Calculated properties

According to r2SCAN meta-GGA, a slab model of the (001) surface of Cr2CoTe4 (slab thickness of about 12 Å, indexed in the ordered cell, Te atoms nearest the surface replaced with Se) has a work function φ of 4.9 eV. At the DFT (PBEsol) level, a neutral Sn-on-In antisite defect (site 5 of 5) in Sn3GaIn12 [P4/mmm] (supercell size: 32 atoms) (remark: doubtful) shows a mean density of states in a window of roughly ±0.4 eV centred on E_F of 0.494 states/eV per atom. According to PET-OMat-S (machine-learned potential), PtSe (110) [P42/m] (11.9 Å thick layer) has a surface energy per unit area of 1.0 J m⁻². According to r2SCAN meta-GGA, Sb replacing Se in Cd3S2Se [Fdd2] (1 of 4 replaced) (remark: doubtful: the moment doesn't fit the electron count, so bands are partly filled on this k-mesh) has a calculated widest band gap in the vicinity of the Fermi level of 0.523 eV and a calculated energy gap between occupied and unoccupied states of 0.000 eV. According to DFT (PBEsol), Mo6Ta5Hf [Immm] has a mean density of states in a window of roughly ±0.4 eV centred on E_F of 0.882 states/eV per atom, a G_VRH of 70.30 GPa, a Hill-averaged Young's modulus of 191.6 GPa, a ν (Hill average) of 0.363, a v_L (polycrystal) of 4.844 km/s and a polycrystalline transverse sound velocity of 2.248 km/s. At the rMS-RPBEl level, a two-dimensional crystal of Sb4S3Te3 [P2/m] (2 ML) (remark: doubtful: the cells may differ in a second way, such as a distortion that only some of them made, so their differences needn't come from the stated change) shows an E_vac − E_CBM of 4.7 eV. According to r2SCAN meta-GGA, a sheet of W3S4Te2 [Cm] (2 layers) (remark: doubtful) has a VBM depth below vacuum of 3.6 eV. According to sX-LDA, Mn replacing Fe in Fe2NaK3O8 [P-3m1] (1 of 4 replaced) has a calculated energy gap between occupied and unoccupied states of 1.445 eV, a total spin magnetic moment of the cell of 7 μB and a largest on-site spin moment of 3.337 μB. At the r2SCAN+D3(BJ) level, a sheet of ZrSn2SSe5 [Cm] (1 layer) shows a cleavage energy of 0.3 J m⁻². According to r2SCAN meta-GGA, a neutral Hg interstitial in Hg8STe7 [Fmm2] (32-atom cell) has a largest displacement of a host atom of 0.839 Å. At the rMS-RPBEl level, Sn2PdLa (001) [Cmcm] (9.3 Å thick layer) (remark: doubtful: it includes the strain energy of another functional's geometry) shows a surface energy per unit area of 0.8 J m⁻². According to r2SCAN meta-GGA, the (11-20) surface of VPdS2 [P-6m2] (6.1 Å film) has a mean density of states in a window of roughly ±0.2 eV centred on E_F of 0.589 states/eV per atom. At the r2SCAN meta-GGA level, Ni2CoV2Si4 (100) [I4mm] (5.7 Å thick layer) shows a calculated bandgap of 0.0 eV. At the r2SCAN meta-GGA level, InSc2N3 (001) [P4/nmm] (13.6 Å thick layer) shows a surface energy per unit area of 1.0 J m⁻². At the r2SCAN meta-GGA level, Cu2IrMg4 (0001) [R-3m] (7.0 Å thick layer) shows a mean density of states in a window of roughly ±0.2 eV centred on E_F of 0.602 states/eV per atom. At the r2SCAN-L level, La replacing Ca in InNi4Ca2Sb3 [C222] (1 of 6 replaced) shows a mean density of states in a window of roughly ±0.4 eV centred on E_F of 0.565 states/eV per atom. At the B1WC level, Ga substituting for Sn in Rb2SnAs2 [Ibam] (10% Ga) shows a total spin magnetic moment of the cell of 1 μB and a largest on-site spin moment of 0.117 μB. At the DFT (PBEsol) level, W replacing Nb in V4NbTi [F-43m] (1 of 4 replaced) shows a mean density of states in a window of roughly ±0.4 eV centred on E_F of 1.496 states/eV per atom. At the HSE06 hybrid DFT level, a neutral In-on-Pd antisite defect (site 2 of 2) in In3AuPd4 [P4/mmm] (supercell size: 32 atoms) shows a mean density of states in a window of roughly ±0.4 eV centred on E_F of 0.275 states/eV per atom. According to r2SCAN+SOC, neutral interstitial H in ZrHf3C4 [P4/mmm] (supercell size: 32 atoms) has a mean density of states in a window of roughly ±0.4 eV centred on E_F of 0.129 states/eV per atom. At the HSEsol level, Sb replacing Si (site 1 of 2) in NiBa2Si3 [P-62m] (1 of 18 replaced) shows a mean density of states in a window of roughly ±0.4 eV centred on E_F of 0.280 states/eV per atom. At the HSEsol level, the (10-11) surface of MgCu2Se2 [R-3m] (10.0 Å film) shows a calculated minimum direct energy gap of 1.538 eV. According to r2SCAN+rVV10, Ge replacing Si in PdCoSi [P4/nmm] (1 of 8 replaced) has a substitution energy E_sub of 0.8 eV. At the DFT (PBEsol) level, Hf substituting for Ti (site 1 of 2) in ZrTi2NbN4 [P4mm] (1 in 8) shows a mean density of states in a window of roughly ±0.4 eV centred on E_F of 0.420 states/eV per atom. According to PET-MAD-S 1.6 (machine-learned potential), a neutral Hf-on-Te antisite defect in HfTe [P-6m2] (tellurium-rich, 36 atoms/cell) has a ΔE_f of 5.3 eV. According to MACE-MPA-0 (machine-learned potential), RuOsTa6 [C2/m] has a bulk modulus K of 267 GPa. According to HSE06 hybrid DFT, a neutral Zn-site vacancy (site 2 of 2) in Zn4Mg3O7 [C2/m] (supercell size: 28 atoms) (remark: doubtful: the run may have ended in a false, metastable or unconverged electronic or spin state) has a calculated widest band gap in the vicinity of the Fermi level of 3.438 eV, a calculated energy gap between occupied and unoccupied states of 0.000 eV and a largest on-site spin moment of 0.383 μB. According to r2SCAN+rVV10, a neutral native Ru interstitial in 6H-perovskite Ru2LaBa3O9 (supercell size: 30 atoms) has a total spin magnetic moment of the cell of 6 μB and a largest on-site spin moment of 0.948 μB. According to r2SCAN meta-GGA, Ga replacing In in In2Ni9Sc [C2/m] (1 of 6 replaced) has a mean density of states in a window of roughly ±0.4 eV centred on E_F of 0.924 states/eV per atom, a degree of spin polarisation around E_F of -39.85 %, a total spin magnetic moment of the cell of 9.484 μB and a largest on-site spin moment of 0.473 μB. Measurements on PtS2 (P-3m1) find a band gap of 0.95 eV. At the HISS level, 1T-platinum disulfide [P-3m1] shows a calculated widest band gap in the vicinity of the Fermi level of 1.489 eV and a calculated energy gap between occupied and unoccupied states of 1.489 eV. According to DFT-LDA, Bi substituting for Sn (site 1 of 2) in SnGe4 [Cm] (1 in 6) (remark: doubtful: it includes the strain energy of another functional's geometry) has a substitution energy E_sub of 0.9 eV. At the HSE06 hybrid DFT level, Y3As2PO12 [C222] shows an E_f of -2.6 eV/atom.